Formula, Case, Theory, Remark, Result
In dangling-bond defect (2 As + 2 O backbonds) at the Al2O3/InAs(001) interface with In termination, "1.0 Å into the InAs from interface 1, the upper cation-terminated (001) face of InAs against Al2O3, total charge 0, reaction: In• + HF → In-F + H", HSE06, "one path at one site in one model; the released atom ends up bonded, not free; an end point may not be fully relaxed; may include a change elsewhere in the stack; the path dips below its start; the reactants have a lower arrangement; a carrier stays in the bands, so the reacting atoms have another charge; not checked against measurements", forward activation energy 0.41 eV; ΔE = E_final − E_initial 0.09 eV
regular In-O bond near the interface of Al2O3-covered In0.5Ga0.5As(001) (cation-terminated), "0.5 Å into the amorphous Al2O3 from interface 1, the upper cation-terminated (001) face of In0.5Ga0.5As against Al2O3, total charge 0, reaction: among the atoms of In-O + H2, a step that breaks As-In, As-In, Ga-O, In-O and H-H and forms In-O, In-O, Ga-H and O-H", HSE06, one path at one site in one model; a more direct path may be much lower; not checked against measurements, forward activation energy 0.57 eV